[HSE06 hybrid DFT] HfZrO4 (space group Pc), pair made of a N-for-O substitution and a Ta-for-Hf substitution, polar orthorhombic phase, Hf and Zr in alternate (001) planes, charge +1, spin 1/2, on the O site with 2 Hf and 1 Zr at a mean 2.11 Å, about C1 symmetry, nucleus: Ta with 1 N at 2.00 Å and 6 O at 2.01 to 2.17 Å, part of the defect, 2.0 Å from the atom with the most spin (remark: transition-metal guests' couplings missed their lab check; this charge is never the stable one; the isotropic part lacks core polarization; in a test radical the isotropic part was over 25% off the all-electron value): tantalum-181 axial hyperfine constant (A∥ − a)/2 = 2.37 MHz
[HSE06 hybrid DFT] ferroelectric orthorhombic HfO2, pair made of a Sr-for-Hf substitution and a Ta-for-Hf substitution, charge 0, spin 1/2, about C1 symmetry, nucleus: Ta with 7 O at 1.85 to 2.27 Å, part of the defect, 3.71 Å from the atom with the most spin (remark: transition-metal guests' couplings missed their lab check; this charge is never the stable one; the electron may be partly the host's own; the isotropic part lacks core polarization; in a test radical the isotropic part was over 25% off the all-electron value): tantalum-181 axial hyperfine constant (A∥ − a)/2 = 0.12 MHz